Calculated properties

With TASK on r2SCAN geometries, we obtain for Zn2SnO4 (P4122) with substitutional Si_Zn on 3.12% of Zn sites, 7.7×10²⁰ /cm³ (neutral dopants periodically arranged on sites of symmetry 2 with 4-fold oxygen coordination, undoped lattice constants from r2SCAN, SOC omitted) (remark: the same calculation in HSE06 missed its lab check; another form is close in energy, and other methods may prefer it) a BM shift (undoped host, RBA, same electron density n) of 1.284 eV, a m*e,opt of the undoped host in the RBA at matched carrier density of 0.487 m_e and an unscreened Drude plasma frequency of the pure host with equivalent rigid-band electron doping of 2.09 eV.

Calculations on InN:Ge (P6_3mc, N_Ge = 8.9×10²⁰ cm⁻³, substitutional on 2.78% of the In sublattice) (periodically repeated neutral dopants, lattice constants fixed at the undoped r2SCAN values, no SOC) with r²SCAN (remark: the same calculation in HSE06 missed its lab check) yield a BM shift (undoped host, RBA, same electron density n) of 1.741 eV, a m*e,opt of the undoped host in the RBA at matched carrier density of 0.426 m_e and an unscreened Drude plasma frequency of the pure host with equivalent rigid-band electron doping of 1.70 eV.

Calculations on Bi-doped ZnO (P63mc, 2.78% of Zn sites substituted, 1.2×10²¹ cm⁻³) (periodically repeated neutral dopants, lattice constants fixed at the undoped r2SCAN values, no SOC) with HSE06 on r2SCAN geometries (remark: this method missed its lab check) yield a BM shift (undoped host, RBA, same electron density n) of 1.320 eV, a m*e,opt of the undoped host in the RBA at matched carrier density of 0.447 m_e and an unscreened Drude plasma frequency of the pure host with equivalent rigid-band electron doping of 1.90 eV.

Calculations on Ce_Zn-doped MgZnO2 (Pmc21) at 6.25% site fraction, 1.3×10²¹ Ce/cm³ (ordered alloy, periodically repeated neutral dopants, lattice constants fixed at the undoped r2SCAN values, no SOC) with HSE06 on r2SCAN geometries (remark: this method missed its lab check) yield a BM shift (undoped host, RBA, same electron density n) of 1.117 eV, a m*e,opt of the undoped host in the RBA at matched carrier density of 0.488 m_e and an unscreened Drude plasma frequency of the pure host with equivalent rigid-band electron doping of 1.93 eV.

Calculations on Cu-substituted ZnTe (F-43m, 3.12% Cu occupancy on the Zn site, 5.6×10²⁰ cm⁻³) (neutral dopants in a periodic supercell, lattice constants fixed at the undoped r2SCAN+rVV10 values, without SOC) with TASK on r2SCAN geometries (remark: the same calculation in HSE06 missed its lab check) yield an increase in the optical absorption threshold energy of 0.094 eV.

With HSE06 on r2SCAN geometries, we obtain for heavily aluminum-doped ZnSe (F-43m, 1.4×10²¹ dopant atoms/cm³ on 6.25% of the zinc sites) (periodically repeated neutral dopants, lattice constants fixed at the undoped r2SCAN values, no SOC) (remark: this method missed its lab check) a BM shift (undoped host, RBA, same electron density n) of 1.554 eV, a m*e,opt of the undoped host in the RBA at matched carrier density of 0.396 m_e and an unscreened Drude plasma frequency of the pure host with equivalent rigid-band electron doping of 2.19 eV.

With LAK on r2SCAN geometries, we obtain for ZnTe (F-43m) with Cl on 6.25% of the Te sites (1.1×10²¹ cm⁻³) (periodic array of neutral dopants, at the undoped r2SCAN+rVV10 lattice, no spin-orbit coupling) (remark: the same calculation in HSE06 missed its lab check) a BM shift (undoped host, RBA, same electron density n) of 0.635 eV, a m*e,opt of the undoped host in the RBA at matched carrier density of 0.290 m_e and an unscreened Drude plasma frequency of the pure host with equivalent rigid-band electron doping of 2.30 eV.

Calculations on GaAs (F-43m) with Mn on 3.12% of the Ga sites (6.9×10²⁰ cm⁻³) (periodic array of neutral dopants, at the undoped r2SCAN lattice, site symmetry -43m, no spin-orbit coupling) with LAK on r2SCAN geometries (remark: the same calculation in HSE06 missed its lab check; the Fermi level is uncertain) yield an increase in the optical absorption threshold energy of 0.125 eV.

With LAK on r2SCAN geometries, we obtain for GaAlAs2 in the P-4m2 structure with 3.12% substitution of Ga by Zn (3.4×10²⁰ cm⁻³) (ordered alloy, periodically repeated neutral dopants, lattice constants fixed at the undoped r2SCAN values, no SOC) (remark: the same calculation in HSE06 missed its lab check) an optical band gap widening of the undoped host with the same number of holes in the rigid-band model of 0.153 eV, a hole optical mass from rigid-band filling of the pure host to the same carrier concentration of 0.483 m_e and a bare plasma frequency ωp of the pristine host under rigid-band p-type doping to the same carrier density of 0.988 eV.

With TASK on r2SCAN+rVV10 geometries, we obtain for 2H-MoTe2 (P63/mmc) with V on 4.17% of the Mo sites (5.4×10²⁰ cm⁻³) (bulk layered crystal, periodic array of neutral dopants, at the undoped r2SCAN+rVV10 lattice, no spin-orbit coupling) (remark: the same calculation in HSE06 missed its lab check) an optical band gap widening of the undoped host with the same number of holes in the rigid-band model of 0.100 eV, a hole optical mass from rigid-band filling of the pure host to the same carrier concentration of 1.13 m_e and a bare plasma frequency ωp of the pristine host under rigid-band p-type doping to the same carrier density of 0.813 eV.

Calculations on Ce_Zn-doped MgZnO2 (Pmc21) at 12.5% site fraction, 2.6×10²¹ Ce/cm³ (ordered alloy, periodically repeated neutral dopants, lattice constants fixed at the undoped r2SCAN values, no SOC) with LAK on r2SCAN geometries (remark: the same calculation in HSE06 missed its lab check) yield a BM shift (undoped host, RBA, same electron density n) of 1.577 eV, a m*e,opt of the undoped host in the RBA at matched carrier density of 0.596 m_e and an unscreened Drude plasma frequency of the pure host with equivalent rigid-band electron doping of 2.47 eV.

Calculations on ZnSe (F-43m) with Na on 6.25% of the Zn sites (1.4×10²¹ cm⁻³) (periodic array of neutral dopants, at the undoped r2SCAN lattice, no spin-orbit coupling) with LAK on r2SCAN geometries (remark: the same calculation in HSE06 missed its lab check) yield an optical band gap widening of the undoped host with the same number of holes in the rigid-band model of 0.414 eV, a hole optical mass from rigid-band filling of the pure host to the same carrier concentration of 0.741 m_e and a bare plasma frequency ωp of the pristine host under rigid-band p-type doping to the same carrier density of 1.60 eV.

Calculations on In2O3 (Ia-3) with Nb on 1.56% of the In sites (4.8×10²⁰ cm⁻³) (periodic array of neutral dopants, site beside 6 O, at the undoped r2SCAN lattice, site symmetry 2, no spin-orbit coupling) with LAK on r2SCAN geometries (remark: the same calculation in HSE06 missed its lab check) yield a BM shift (undoped host, RBA, same electron density n) of 1.184 eV, a m*e,opt of the undoped host in the RBA at matched carrier density of 0.392 m_e and an unscreened Drude plasma frequency of the pure host with equivalent rigid-band electron doping of 1.83 eV.

Calculations on Si-substituted GaSb (F-43m, 1.56% Si occupancy on the Sb site, 2.7×10²⁰ cm⁻³) (neutral dopants in a periodic supercell, lattice constants fixed at the undoped r2SCAN+rVV10 values, without SOC) with LAK on r2SCAN geometries (remark: the same calculation in HSE06 missed its lab check) yield an optical band gap widening of the undoped host with the same number of holes in the rigid-band model of 0.319 eV, a hole optical mass from rigid-band filling of the pure host to the same carrier concentration of 0.310 m_e and a bare plasma frequency ωp of the pristine host under rigid-band p-type doping to the same carrier density of 1.10 eV.

With TASK on r2SCAN geometries, we obtain for As-substituted ZnTe (F-43m, 3.12% As occupancy on the Te site, 5.6×10²⁰ cm⁻³) (neutral dopants in a periodic supercell, lattice constants fixed at the undoped r2SCAN+rVV10 values, without SOC) (remark: the same calculation in HSE06 missed its lab check) an optical band gap widening of the undoped host with the same number of holes in the rigid-band model of 0.281 eV, a hole optical mass from rigid-band filling of the pure host to the same carrier concentration of 0.518 m_e and a bare plasma frequency ωp of the pristine host under rigid-band p-type doping to the same carrier density of 1.22 eV.

Calculations on Si-doped InGaZnO4 (R3m, 4% of Zn sites, 4.9×10²⁰ cm⁻³) (Ga/Zn layer-ordered crystal, periodic neutral dopants on Cs sites, pristine r2SCAN cell, no SOC) with LAK on r2SCAN geometries (remark: the same calculation in HSE06 missed its lab check) yield a BM shift (undoped host, RBA, same electron density n) of 1.119 eV, a m*e,opt of the undoped host in the RBA at matched carrier density of 0.417 m_e and an unscreened Drude plasma frequency of the pure host with equivalent rigid-band electron doping of 1.80 eV.